Calculated properties

| Compound | Case | Functional | Remark | Result |
|---|---|---|---|---|
| SiBr$_2$I adsorbate on TaSi$_2$(10-12), Si-terminated | - | rev-vdW-DF2 | this method missed its lab check; some starts fell apart, so it may be short-lived | formation energy with HBr(g), SiH$_4$(g), HI(g) and H$_2$(g) as reference species -3.55 eV |
| SiH* on Br-precovered Mo(110), 6.2 Br nm⁻² | cell cross-section 1.12 nm^2 | rev-vdW-DF2 | this method missed its lab check on clean surfaces | E$_f$ (vs. SiH$_4$(g), H$_2$(g)) -1.07 eV; shift in adsorption energy vs. the clean surface (positive if weaker) 0.43 eV |
| Ir(CO)$_2$/Ir(111) | - | RPBE//rev-vdW-DF2 | the same calculation in rev-vdW-DF2 missed its lab check | ΔE$_{form}$ (ref. Ir(s), CH$_4$(g), H$_2$O(g), H$_2$(g)) 3.26 eV |
| surface-bound SiICH$_3$ on (10-11)-oriented hexagonal MoSi$_2$ with silicon termination | - | optB88-vdW//rev-vdW-DF2 | the same calculation in rev-vdW-DF2 missed its lab check | formation energy with CH$_4$(g), SiH$_4$(g), HI(g) and H$_2$(g) as reference species -1.68 eV |
| interstitial F in amorphous InGaZnO4 | mean over sites, Fermi level at the conduction band minimum, against ½F2 | HSE06 | a learned potential made the glass; not checked against measurements | charged-state formation energy (q = -1) -3.13 eV |
| CH on Al/Co-terminated CoAl(110) | - | RPBE//rev-vdW-DF2 | the same calculation in rev-vdW-DF2 missed its lab check | E$_f$ (vs. CH$_4$(g), H$_2$(g)) 1.24 eV |
| interstitial O near the interface of amorphous HfO2 on amorphous SiO2 | 0.7 Å into the amorphous SiO2 from interface 2, bonded to 1 Hf + 1 Si at charge 0, bonded to 2 Hf + 1 Si at charge -2, Fermi level at the VBM of amorphous HfO2, against O2 molecules | HSE06 | one site in one model; its depth differs with its charge; not checked against measurements | ΔH$_f$ (q = -1) 2.68 eV; ΔH$_f$ (q = -2) 4.32 eV |
| F interstitial in amorphous In$_2$O$_3$ | at a site where it rests at charge -1 as a fluoride ion, with F bonded to In at 2.23 Å, In at 2.40 Å, In at 2.41 Å, In at 2.58 Å, Fermi level at the conduction band minimum, against ½F2 | DD-PBE0 | a learned potential made the glass; not checked against measurements; one site in one model | charged-state formation energy (q = -1) -3.58 eV |